Simulation summary

| compound | space group | system | theory | result |
|---|---|---|---|---|
| LaNi4Ga6 | P-6m2 | - | OFR2 | DOS within ~0.4 eV of EF 0.420 states/eV per atom |
| YSc2InN4 | P2/m | - | PET-OMat-S+D3(BJ) (machine-learned potential) | formation energy from the elements -1.48 eV atom⁻¹ |
| SrBi2O6 | P63/mcm | (10-11) surface, 8.8 Å film | DFT-PBEsol | average nearest-neighbour interatomic distance 2.095 Å; distance between the top and bottom atomic planes of the slab 9.222 Å; shortest interatomic distance 1.912 Å |
| Co2Ga3 | P-3m1 | - | vdW-DF2 | DOS within ~0.4 eV of EF 0.780 states/eV per atom |
| K2Li2RhO4 | C2/m | Se substitutional on O (3-fold site), 1 in 16 | DFT-r2SCAN | computed max. energy gap near EF 0.830 eV; computed E_gap (HOMO-LUMO) 0.069 eV |
| Ti4MnSe8 | F-43m | - | DFT-r2SCAN | lowest optical phonon frequency at Γ (imaginary shown as negative) -85.72 cm⁻¹ |
| A15 Mo3Ge | Pm-3n | Sn substitutional on Mo, 1 in 24 | DFT-PBEsol | ΔE_sub 2.73 eV |
| HfNb2C3 | P-3m1 | Zr substituting for Nb, 1 in 8 | HISS | DOS within ~0.4 eV of EF 0.212 states/eV per atom |